## CsScCl2F2 (space group P4/mmm)
r²SCAN+rVV10 results
mean electron mass: 2.70 m_e

## V3OF11 (space group Pc)
r²SCAN+U+rVV10 results
mean electron mass: 5.60 m_e

## calcium cobalt aluminum oxide (Ca3CoAl4O10) (space group Pca21)
r²SCAN+U results
mean electron mass: 0.73 m_e

## Ce2O2IBr (space group P4mm)
r²SCAN+U results
mean electron mass: 2.80 m_e

## sarcopside-type Fe3P2O8
r²SCAN+U results
mean electron mass: 40.00 m_e

## sodium gold sulfide (NaAuS) (space group Ccce)
r2SCAN results
mean electron mass: 0.64 m_e

## LaRbTeBr2 (space group Cmcm)
r²SCAN+rVV10 results
mean electron mass: 0.43 m_e

## Mg2MnNpO8 (space group Cmmm)
r2SCAN results
mean electron mass: 4.50 m_e

## EuK4P2S8 (space group Ibam)
r²SCAN+rVV10 results
mean electron mass: 4.80 m_e

## lithium cobalt indium fluoride (LiCoInF6) (space group P42nm)
r²SCAN+U results
mean electron mass: 0.60 m_e

## cesium americium chloride (Cs2AmCl8) (space group C2/m)
r²SCAN+rVV10 results
mean electron mass: 24.00 m_e

## barium strontium manganese chloride (BaSr2MnCl8) (space group P2/m)
r²SCAN+U+rVV10 results
mean electron mass: 0.55 m_e

## Nd3WO6(BO3) (space group P63)
r2SCAN results
mean electron mass: 3.30 m_e

## potassium bismuth molybdenum oxide (KBiMo2O8) (space group P-3m1)
r2SCAN results
mean electron mass: 1.70 m_e

## cesium silver cadmium bromide (Cs3AgCd2Br8) (space group P-3m1)
r²SCAN+rVV10 results
mean electron mass: 0.37 m_e

## NZP-type BaZr4P6O24
r2SCAN results
mean electron mass: 9.50 m_e

## Cu2CsIBrCl (space group P21/m)
r²SCAN+rVV10 results
mean electron mass: 0.40 m_e

## VRb2Se2S (space group C2/m)
r²SCAN+rVV10 results
mean electron mass: 2.70 m_e

## C6H12N2O5S (space group P-1)
r²SCAN+rVV10 results
mean electron mass: 2.90 m_e

## C2H6KNO4S2 (space group P21/c)
r²SCAN+rVV10 results
mean electron mass: 0.67 m_e

## C4H5N3O2 (space group P21/c)
r²SCAN+rVV10 results
mean electron mass: 2.90 m_e

## rubidium lithium titanium sulfide (Rb2Li2TiS4) (space group P42/mcm)
r²SCAN+rVV10 results
mean electron mass: 2.10 m_e

## strontium copper magnesium fluoride (SrCuMgF6) (space group P-31c)
r2SCAN results
mean electron mass: 45.00 m_e

## ordered Sr0.5Ca0.5CrO4 (space group I-4m2)
r2SCAN results
mean electron mass: 1.50 m_e